Calculated properties

Crystal & Space group & System & Theory & Remark & Result \\
\hline
RuMo$_{8}$ & I4/mmm & neutral Ru-on-Mo antisite defect (next to 8 Mo), simulation box of 27 atoms & r²SCAN+SOC & - & density of states within about 0.4 eV of the Fermi level 0.863 states/eV per atom \\
SnZrTe$_{4}$ & Imma & neutral Sn-on-Te antisite defect (next to 1 Sn and 2 Zr), simulation box of 24 atoms & r²SCAN-L & - & density of states within about 0.4 eV of the Fermi level 0.397 states/eV per atom \\
Al$_{6}$Cu$_{2}$CoRu & P3m1 & neutral H interstitial defect, simulation box of 30 atoms & r2SCAN meta-GGA & - & density of states within about 0.4 eV of the Fermi level 0.314 states/eV per atom \\
Sn$_{2}$InSb$_{3}$ & I4/mmm & substitutional Te impurity at the Sb site (next to 1 In and 5 Sn), substitution level 1/15 & GGA-PBEsol & - & density of states within about 0.4 eV of the Fermi level 0.465 states/eV per atom \\
PtPdSb$_{2}$ & P$\bar{3}$m1 & - & rev-vdW-DF2 & - & density of states within about 0.4 eV of the Fermi level 0.512 states/eV per atom \\
BaTi4O6 & P4/mmm & neutral Ti vacancy (4-fold site), 33-atom cell & MGGAC & - & density of states within about 0.4 eV of the Fermi level 0.345 states/eV per atom \\
beta-MoB$_{2}$ & R$\bar{3}$m & substitutional Co impurity at the Mo site, substitution level 1/8 & HSE06 hybrid DFT & - & density of states within about 0.4 eV of the Fermi level 0.208 states/eV per atom; spin polarisation near the Fermi level -11.49 %; net spin moment of the cell 2.954 μB; largest spin moment on one atom 2.182 μB \\
PdRuV$_{6}$ & Pm$\bar{3}$ & neutral vanadium-on-Ru antisite defect, simulation box of 32 atoms & r2SCAN meta-GGA & - & density of states within about 0.4 eV of the Fermi level 0.922 states/eV per atom \\
V$_{2}$ZnO$_{4}$ & I4$_{1}$/amd & substitutional Pb impurity at the Zn site, substitution level 1/4 & HSE06 hybrid DFT & not the ground state & density of states within about 0.4 eV of the Fermi level 0.001 states/eV per atom; net spin moment of the cell 16 μB; largest spin moment on one atom 1.667 μB \\
Ga5AlN3As3 & P31m & Sn substituting for As (next to 1 Al and 3 Ga), 1 in 9 & N12 & - & density of states within about 0.4 eV of the Fermi level 0.176 states/eV per atom \\
GaPtBa & P2$_{1}$3 & neutral Ba self-interstitial, simulation box of 24 atoms & r2SCAN meta-GGA & - & density of states within about 0.4 eV of the Fermi level 0.474 states/eV per atom \\
LaAu4Sb & F-43m & neutral B interstitial, 24-atom cell & revTPSS & - & density of states within about 0.4 eV of the Fermi level 0.388 states/eV per atom \\
ordered ScSe$_{0.5}$S$_{0.5}$(11$\bar{2}$0) surface & P6$_{3}$/mmc & film thickness 7.3 Å & DFT-LDA & - & density of states within about 0.4 eV of the Fermi level 0.764 states/eV per atom \\
Ga$_{2}$PtRu & P4/mmm & neutral Pt vacancy, simulation box of 32 atoms & DFT-LDA & - & density of states within about 0.4 eV of the Fermi level 0.350 states/eV per atom \\
1T-VSe2 & P-3m1 & - & BEEF-vdW & - & density of states within about 0.4 eV of the Fermi level 0.711 states/eV per atom; spin polarisation near the Fermi level 41.19 %; largest spin moment on one atom 0.991 μB \\
InGa7N7As & Pm & neutral N vacancy (site 5 of 7), 32-atom cell & r²SCAN+SOC & - & density of states within about 0.4 eV of the Fermi level 0.113 states/eV per atom \\
ZnAgYLa & F$\bar{4}$3m & substitutional Li impurity at the Ag site, substitution level 1/8 & GGA-PBEsol & - & density of states within about 0.4 eV of the Fermi level 1.018 states/eV per atom \\
ordered In$_{4.5}$Ga$_{0.5}$Sn & P4/mmm & neutral Ga self-interstitial, simulation box of 24 atoms & SCAN+rVV10 & doubtful: a label or description may not fit the structure that was computed & density of states within about 0.4 eV of the Fermi level 0.422 states/eV per atom \\
Zn$_{2}$IrTi & F$\bar{4}$3m & substitutional Ta impurity at the Ti site, substitution level 1/8 & TM & - & density of states within about 0.4 eV of the Fermi level 0.623 states/eV per atom \\
Pt$_{2}$Si & P31m & substitutional Zn impurity at the Pt site (4-fold site), substitution level 1/18 & r²SCAN-L & - & density of states within about 0.4 eV of the Fermi level 0.140 states/eV per atom \\
CoCr$_{3}$B$_{2}$ & Fmm2 & - & r2SCAN meta-GGA & - & density of states within about 0.4 eV of the Fermi level 0.597 states/eV per atom \\
GdCu2 & Fd-3m & - & GGA-PBEsol & - & density of states within about 0.4 eV of the Fermi level 1.075 states/eV per atom; spin polarisation near the Fermi level -22.81 %; largest spin moment on one atom 6.874 μB \\
Al$_{2}$Ga$_{2}$N$_{3}$P & R3m & neutral N vacancy (site 3 of 3), simulation box of 32 atoms & HSEsol & - & density of states within about 0.4 eV of the Fermi level 0.130 states/eV per atom \\
Ti$_{3}$Te$_{5}$ & P$\bar{1}$ & substitutional S impurity at the Te site (site 4 of 5), substitution level 1/20 & DFT-LDA & - & density of states within about 0.4 eV of the Fermi level 0.744 states/eV per atom \\